DFT results

Crystal & Case & Theory & Remark & Base-10 logarithm of the uptake rate on W(110) relative to SiOCH at 250 °C & Base-10 logarithm of the uptake rate on W(110) relative to SiOCH at 350 °C \\
\hline
bare W(110) against SiOCH (modelled by methylated amorphous SiO₂ with 2.8 Si-CH₃ and 1.4 OH per nm²) & initial uptake of bis(ethylcyclopentadienyl)ruthenium after the inhibitor 3-hexyne (100 Pa; a layer with a one-molecule gap in each cell wherever it stays), P_prec = 10 Pa & transition-state theory on r2SCAN+rVV10 (no better than guessing on published processes) & this method missed its lab check on sticking probabilities; first steps on ideal surfaces, not a film's selectivity; one patch of a glass that a learned potential made; the slab may have a lower form; this approach missed its lab check on selectivity; uptake on SiOCH may be too high; uptake on W(110) may be too low & 13.6 & 10.5 \\